a-SiO2 with an OH site density of 4.1 sites/nm², reaction C6H15OSi* + H* → C6H16OSi at a full inhibitor layer of butyl(dimethylamino)dimethylsilane (bound by SiMe2(nBu)(NMe2) + H* → SiC6H15* + C2H7N; 2.1 per nm²), 1.45 nm² cell
functional: transition-state theory on r²SCAN+rVV10
remark: this method missed its lab check on layers' densities and losses; one patch of a glass that a learned potential made; the slab has a lower form; with estimated vibrations
Arrhenius activation energy of desorption of the gaseous product (250 °C): 0.84 eV
log10 of the prefactor of desorption of the gaseous product in s⁻¹ (250 °C): 17.9
log10 of the rate constant of desorption of the gaseous product in s⁻¹ (250 °C): 9.9

Si3N4 (amorphous, 4.3 F and 4.3 NH per nm² of surface), reaction N-H* + Hf(NMe2)4 → N-Hf(NMe2)3* + HNMe2 (Hf(NMe2)4 = tetrakis(dimethylamido)hafnium), 1.16 nm² cell, gas at 10 Pa
functional: transition-state theory on HSE06-D3(BJ)//r²SCAN+rVV10
remark: not checked against measurements; its edge-sharing tetrahedra may be unusually reactive; one patch of a glass that a learned potential made; the slab has a lower form; with estimated vibrations
Arrhenius activation energy of desorption of the gaseous product (250 °C): 0.77 eV
log10 of the rate constant of desorption of the gaseous product in s⁻¹ (250 °C): 10.1